Calculations on the In0.875Ga0.125As/AlSb heterojunction, coherently strained to (001)-oriented Al0.5625Ga0.4375As0.3125Sb0.6875 with HSE06 with spin–orbit coupling yield an electron barrier from the first layer into the second of 1.21 eV, a hole barrier from the first layer into the second of -0.301 eV, a computed first layer's gap of 0.352 eV and a computed second layer's gap of 1.26 eV.
Calculations on Pnma Sb2Se3(100) on F-43m CdS(110) with r2SCAN+rVV10 yield a work of separation of 0.357 J/m², a shortest distance across of 3.01 Å and an interface dipole of -0.562 eV.
With r²SCAN, we obtain for Rh2Fe5Mn in Pn-3m, No. 224 an energy of formation of -0.11 eV per atom.
With r2SCAN+rVV10, we obtain for the CsF(110)/InAs(110) interface, lattice match 3 a work of separation of 0.699 J/m², a shortest distance across of 2.21 Å and an interface dipole of -3.12 eV.
With r2SCAN+rVV10 with HSE06 band edges, we obtain for the V2O5(001)/PbTe(110) interface a valence offset (film less substrate) of -2.72 eV and a conduction offset (film less substrate) of -0.276 eV.
With r2SCAN+rVV10, we obtain for Fddd TiSi2(001) on Fd-3m LaMg2(111) a work of separation of 2.49 J/m², a shortest distance across of 2.74 Å and a contact potential of 0.699 eV.
With r2SCAN+rVV10 with HSE06 band edges, we obtain for Fm-3m NaCl(100) on P-3m1 Ag2BaS2(0001) a valence offset (film less substrate) of -2.52 eV and a conduction offset (film less substrate) of 2.17 eV.
With r2SCAN+rVV10 with HSE06 band edges, we obtain for the Li2O(111)/RbO(013) interface a valence offset (film less substrate) of -2.81 eV and a conduction offset (film less substrate) of 0.354 eV.
Calculations on the BaSnO3(100)/tetragonal BaTiO3(100) interface with r2SCAN+rVV10 yield a work of separation of 2.77 J/m², a shortest distance across of 1.98 Å and an interface dipole of -3.12 eV.
With r2SCAN+rVV10, we obtain for the Mg(0001)/YGe3(010) interface, lattice match 4 a shortest distance across of 2.71 Å.
With r2SCAN+rVV10, we obtain for the Rh2P(110)/cubic ZnS(110) interface (remark: this method failed a lab check: work of separation) a work of separation of 1.53 J/m².
With r2SCAN+rVV10, we obtain for the Sc5Si3(10-10)/HgCdO2(11-1) interface (remark: this method failed a lab check: work of separation) a work of separation of 4.88 J/m².
With r2SCAN+rVV10 with HSE06 band edges, we obtain for the MgF2(110)/MgTe2O5(110) interface a valence offset (film less substrate) of -5.02 eV and a conduction offset (film less substrate) of 1.34 eV.
With r²SCAN, we obtain for InAlAs2(001) contacted by Ta an interface energy of 0.266 J/m².
With r2SCAN+rVV10, we obtain for the CaSe(100)/RbLuSe2(0001) interface a work of separation of 0.166 J/m², a shortest distance across of 3.59 Å and an interface dipole of 0.618 eV.
With r²SCAN, we obtain for SrBa3O4 in Pm-3m, No. 221 a density of 5.74 g/cm³, an energy above competing phases of 36 meV/atom and a cohesive energy of 5.19 eV/atom.
Calculations on a δ-NbN(100) contact on AlN(10-10) with r2SCAN+rVV10 with HSE06 band edges (remark: this method failed a lab check: a barrier's change between two metals on one substrate) yield an electron barrier of 2.62 eV and a hole barrier of 3.02 eV.
With r2SCAN+rVV10 with HSE06 band edges, we obtain for the ZnO(11-20)/CaO(100) interface, lattice match 2 a valence offset (film less substrate) of -0.555 eV and a conduction offset (film less substrate) of -3.35 eV.
Calculations on the SrSe(100)/Mg2Ge(110) interface with r2SCAN+rVV10 with HSE06 band edges yield a valence offset (film less substrate) of -2.47 eV and a conduction offset (film less substrate) of 0.0510 eV.
Calculations on the CdCl2(0001)/AgScSe2(0001) interface, lattice match 2 with r2SCAN+rVV10 with HSE06 band edges yield a valence offset (film less substrate) of -4.67 eV and a conduction offset (film less substrate) of -1.16 eV.
With r2SCAN+rVV10 with HSE06 band edges, we obtain for P63mc Ru7B3(0001) on Fm-3m Rb2SnCl6(111) (remark: this method failed a lab check: a barrier's change between two metals on one substrate) an electron barrier of 0.979 eV and a hole barrier of 2.80 eV.
With r²SCAN, we obtain for BP(110) contacted by ScSi an interface energy of 0.494 J/m².
Calculations on the Ni2B(101)/CaS(100) interface with r2SCAN+rVV10 yield a shortest distance across of 2.25 Å and an interface dipole of 1.66 eV.
With r2SCAN+rVV10, we obtain for the MgI2(0001)/GaAs(111)A interface, lattice match 2 a work of separation of 0.287 J/m², a shortest distance across of 3.43 Å and an interface dipole of -0.542 eV.
With r2SCAN+rVV10 with HSE06 band edges, we obtain for the Ru(10-11)/ML PbI2 junction (remark: the sheet didn't stay whole; this method failed a lab check: a barrier's change between two contacts, against spectra) a hole barrier of 1.64 eV.
Calculations on the Nb2GaC(0001)/hexagonal GaN(0001)A interface, lattice match 2 with r2SCAN+rVV10 (remark: this method failed a lab check: work of separation) yield a work of separation of 4.76 J/m².
With r2SCAN+rVV10, we obtain for the TeO3(01-12)/ZnP2(001) interface a work of separation of 2.96 J/m², a shortest distance across of 1.58 Å and an interface dipole of 3.90 eV.
Calculations on the (101) surface of Ta5B6 in Cmmm with r²SCAN yield a surface energy of 3.06 J/m².
Calculations on PaYC2 in I4_1/amd, No. 141 with r²SCAN yield a density of 8.57 g/cm³, an energy above competing phases of -45 meV/atom, a cohesive energy of 7.01 eV/atom and a states at Fermi level of 0.13 per eV per atom.
Calculations on the ZnSe(110)/GaAs(110) interface with r2SCAN+rVV10 with HSE06 band edges yield a valence offset (film less substrate) of -1.01 eV and a conduction offset (film less substrate) of 0.0216 eV. Experiment gives the interface of GaAs with ZnSe a valence band offset of 0.95 eV (GaAs's edge is the higher) and a conduction band offset of 150 meV (ZnSe's edge is the higher, film, MBE ZnSe on n-type GaAs; varies with growth conditions, tunable pump photoreflectance).
With r2SCAN+rVV10, we obtain for Fm-3m AcH2(111) on Fm-3m SrF2(111) (remark: this method failed a lab check: work of separation) a work of separation of 1.05 J/m².
With HSE06 with spin–orbit coupling, we obtain for the Zn0.75Mg0.25Se/In0.3125Al0.6875P heterojunction, coherently strained to (110)-oriented Ge a hole barrier from the first layer into the second of -0.377 eV, a computed first layer's gap of 2.55 eV and a computed second layer's gap of 2.17 eV.